W4ReMo3Sn4 in Amm2 by SevenNet-l3i5 (machine-learned potential) → polycrystalline shear wave velocity 1.777 km/s, Debye temperature ΘD from the average sound velocity 222.2 K
Co5Cu3Al2 in Pm by PET-OMat-S (machine-learned potential) → polycrystalline shear wave velocity 2.826 km/s, Debye temperature ΘD from the average sound velocity 414.0 K
Cd3Hg2SeS4 in Imm2, no. 44 by Stillinger-Weber (force field) → polycrystalline shear wave velocity 2.275 km/s, Debye temperature ΘD from the average sound velocity 256.4 K
Ba4Cu8TeSe7 in Pm, no. 6 by MACE-MPA-0 (machine-learned potential) → polycrystalline shear wave velocity 1.888 km/s, Debye temperature ΘD from the average sound velocity 221.0 K
TiCo3Al2 in P4/mmm, no. 123 by GGA-PBEsol → polycrystalline shear wave velocity 3.664 km/s, Debye temperature ΘD from the average sound velocity 534.7 K
Mg3CdSeTe3 in Amm2, no. 38 by r²SCAN → polycrystalline shear wave velocity 1.864 km/s, Debye temperature ΘD from the average sound velocity 195.8 K
LaNi2Ga5 in Immm by GGA-PBEsol → polycrystalline shear wave velocity 2.677 km/s, Debye temperature ΘD from the average sound velocity 348.5 K
Rb3LuSc2Po6 in C2/m, no. 12 by r²SCAN → polycrystalline shear wave velocity 1.617 km/s, Debye temperature ΘD from the average sound velocity 159.4 K
Cd3HgMg2O6 in P1, no. 1 by MACE-MPA-0 (machine-learned potential) → polycrystalline shear wave velocity 2.051 km/s, Debye temperature ΘD from the average sound velocity 276.7 K
Al2V2O7 in C2/c, no. 15 by GGA-PBEsol → polycrystalline shear wave velocity 3.887 km/s, Debye temperature ΘD from the average sound velocity 577.5 K
Ca4AlGa3O10 in C2, no. 5 by MACE-MPA-0+D3(BJ) (machine-learned potential) → polycrystalline shear wave velocity 3.979 km/s, Debye temperature ΘD from the average sound velocity 577.6 K
NiPt2AgCu4 in Pmm2, no. 25 by r²SCAN → polycrystalline shear wave velocity 2.041 km/s, Debye temperature ΘD from the average sound velocity 290.1 K
Cs2Rb2Cd4Sb3As in I4mm by MACE-MPA-0 (machine-learned potential) → polycrystalline shear wave velocity 1.351 km/s, Debye temperature ΘD from the average sound velocity 135.3 K
Ca2MgZnN in P4/mmm, no. 123 by GGA-PBEsol → polycrystalline shear wave velocity 3.535 km/s, Debye temperature ΘD from the average sound velocity 429.5 K
Ba4SnGeP4 in P21, no. 4 by PET-MAD-S 1.6 (machine-learned potential) → polycrystalline shear wave velocity 2.130 km/s, Debye temperature ΘD from the average sound velocity 224.6 K
Mn2GaGe in I4mm, no. 107 by GGA-PBEsol → polycrystalline shear wave velocity 3.633 km/s, Debye temperature ΘD from the average sound velocity 509.2 K, spin polarization P close to the Fermi level -24.63 %
Co4Ni5Pt in Amm2, no. 38 by EAM (force field) → polycrystalline shear wave velocity 2.542 km/s, Debye temperature ΘD from the average sound velocity 379.3 K
Ir4AgRh2 in Amm2, no. 38 by PET-OMat-S (machine-learned potential) → polycrystalline shear wave velocity 2.634 km/s, Debye temperature ΘD from the average sound velocity 356.2 K
Ca8Pd5AuZn2 in Fmm2, no. 42 by MACE-MPA-0 (machine-learned potential) → polycrystalline shear wave velocity 2.039 km/s, Debye temperature ΘD from the average sound velocity 232.0 K
Ca2Pb4Te2Se3S in Pmmm by PET-OMat-S (machine-learned potential) → polycrystalline shear wave velocity 1.912 km/s, Debye temperature ΘD from the average sound velocity 202.8 K
PdCu2Ag6 in Immm by EAM (force field) → polycrystalline shear wave velocity 1.894 km/s, Debye temperature ΘD from the average sound velocity 252.7 K
Co3NiCu10 in C2, no. 5 by EAM (force field) → polycrystalline shear wave velocity 2.550 km/s, Debye temperature ΘD from the average sound velocity 374.8 K
Hf3UN4 in Pm-3m, no. 221 by HISS → polycrystalline shear wave velocity 3.722 km/s, Debye temperature ΘD from the average sound velocity 533.7 K
Sc3RuGa2Al2Zn in Amm2, no. 38 by r²SCAN → polycrystalline shear wave velocity 3.269 km/s, Debye temperature ΘD from the average sound velocity 417.3 K